Computed values

## (0001) surface of β-Si3N4 with 6.0 NH2 nm⁻² and 6.0 NH nm⁻², etch step (*N)2SiF2 + FNO(g) → (*N)SiF3 + *N(NO) (FNO breaking the Si-N back bond; once the site has reacted with 1 HF; the site also has a dative bond to *NH2), 1.50 nm² surface cell
r²SCAN+rVV10 results
remark: this method missed its lab check on barriers; a lower path may exist
activation barrier (from the adsorbed state): 0.46 eV
transition-state energy (relative to the separated reactants): -0.02 eV
reverse barrier: 0.81 eV
overall barrier (largest rise from any state to a later one): 0.46 eV

## bare Mo(110), MoO2Cl2 adsorbed on a full inhibitor layer of butylamine (bound by BuNH2 → C4H10N* + ½ H2; 5.9 per nm²), less one molecule per cell,, 1.54 nm² cell, gas at 10 Pa
transition-state theory on optB88-vdW//r²SCAN+rVV10 results
remark: not checked against measurements; it binds more strongly between the inhibitors; the adsorbed precursor is ionized, so this holds only at about one per cell; with estimated vibrations
log10 of the equilibrium fractional coverage by the intact molecule, ignoring reactions (400 °C): -5.6

## reaction Cl2 + SiH2(SiH3)2 → HCl + SiHCl(SiH3)2 in aqueous solution, undissociated solutes at 1 mol L⁻¹ in pure water, no explicit solvent molecules
DLPNO-CCSD(T)/CBS//B3LYP-D4 plus ωB97M-V/SMD solvation results
remark: checked against only a few measurements
Gibbs energy of reaction at 25 °C: -270.3 kJ/mol

## Si in Fd-3m, Sn on Si's site at the extrinsic stacking fault on (111), charge 0
r²SCAN (VASP) results
Bader charge of Sn (on the site nearest the fault plane): 0.1 e
shortest Sn-Si distance (on the site nearest the fault plane): 2.526 Å
displacement of Sn off its site (on the site nearest the fault plane): 0.00 Å
Bader charge of Sn (far from the fault): 0.1 e
shortest Sn-Si distance (far from the fault): 2.530 Å
displacement of Sn off its site (far from the fault): 0.00 Å

## gaseous Mo(OH)2⁺, cation of: dihydroxomolybdenum
ωB97M-V//ωB97X-D3(BJ) results
ground-state spin multiplicity: 4

## amorphous SiO2 with 4.1 Si-CH3 per nm², etch step (*O)3Si(CH3) + HF(g) + H2O(g) → (*O)3SiF + CH4(g) + H2O(g) (HF replacing CH3, with H2O as the proton's relay), bonded neighbors of one Si in the initial state: O (1.62 Å), O (1.64 Å), O (1.67 Å), C (1.85 Å), lateral cell area 1.45 nm²
ωB97M-V//r²SCAN+rVV10 results
remark: not checked against measurements; one patch of a glass that a learned potential made; one site of one small amorphous model
co-adsorption energy of both molecules before reaction (negative if bound): -0.93 eV

## gaseous SiHCl2I, name: dichloroiodosilane
ωB97X-D3(BJ) results
zero-point energy: 0.369 eV
lowest harmonic wavenumber: 128 cm-1
highest harmonic wavenumber: 2325 cm-1

## β-phase ZrF4(100), ligand transfer F* + HCl → Cl* + HF, which hands Cl to a top Zr atom (originally bonded to 6 F), 1.54 nm² surface cell
ωB97M-V//r²SCAN+rVV10 results
remark: not checked against measurements
adsorption energy before reaction (negative if bound): -0.60 eV
reaction energy (from the separated reactants to the separated products): 0.27 eV
reaction energy (from the separated reactants to the adsorbed products, before desorption): -0.20 eV
desorption energy of the gaseous product: 0.47 eV